Calculated properties

Calculations on the (110) surface of Ni4Zn in I4/m (3.9 Å film) with MACE-MPA-0 (machine-learned potential) yield a surface energy σ of 2.43 J/m^2.
With SCAN+rVV10, we obtain for a neutral Ba interstitial in BaBiSe3 in P-1 (30-atom cell, from the pure elements) (remark: doubtful: it includes the strain energy of another functional's geometry) an E$_{f}$ of -1.64 eV.
Calculations on La4ZnAl2 in R-3m with mBEEF yield an electronic DOS in a window of about ±0.2 eV centered on the Fermi energy of 0.999 states/eV per atom.
Calculations on the V$_{\mathrm{Li}}^{0}$ defect in cubic Li$_{3}$BaTa$_{4}$O$_{12}$ in Im$\bar{3}$ (pure-element reservoirs, 40-atom supercell) with PET-MAD-S 1.6 (machine-learned potential) yield an E$_{f}$ of 1.12 eV.
Calculations on cubic Li$_{2}$CdGe(110) in Fm$\bar{3}$m (thickness t = 9.0 Å) with r²SCAN yield a surface energy σ of 0.49 J/m^2.
With PBEsol, we obtain for the TbRh2B2C (100) surface in I4/mmm, no. 139 (3.8 Å film) a WF of 4.21 eV.
With r2SCAN+rVV10, we obtain for a sheet of Hf4ZrS4Se6 an E$_{vac}$ − E$_{CBM}$ of 5.07 eV.
Calculations on tetragonal BaMgGa$_{3}$ in I$\bar{4}$m2 with PET-OMAD-S (machine-learned potential) yield a softest optical mode frequency at q = 0 (negative if unstable) of 65.31 1/cm.